Within a hydrogen-like model (on r2SCAN's band mass), interstitial H in YAl3C3 (P63/mmc) (remark: a hydrogen-like estimate) is found to have a donor ionization energy of 0.00 eV and a min(ET − EV, EC − ET) for the deepest defect level of 0.00 eV.
Within r2SCAN+rVV10, against HSE06's band edges, interstitial H in B2AsP (P3m1) is found to have a donor ionization energy of 1.30 eV, an acceptor CTL w.r.t. VBM of 0.53 eV, a min(ET − EV, EC − ET) for the deepest defect level of 0.53 eV and a defect formation energy of interstitial hydrogen in the +1 charge state for EF at the top of the valence band of 2.83 eV.
A Sn dopant on a Sb site in O5 Sb2 Si1 (#36) was studied in r2SCAN, against HSE06's band edges, where its donor ionization energy equals 2.51 eV, its acceptor CTL w.r.t. VBM equals 1.76 eV and its min(ET − EV, EC − ET) for the deepest defect level equals 1.76 eV.
H at an interstitial site in As1 Ga2 Sb1 Se2 (#156) was studied in r2SCAN+rVV10, against HSE06's band edges, where its donor ionization energy equals 0.91 eV, its acceptor CTL w.r.t. VBM equals 0.24 eV, its min(ET − EV, EC − ET) for the deepest defect level equals 0.24 eV and its defect formation energy of interstitial hydrogen in the +1 charge state for EF at the top of the valence band equals 1.33 eV.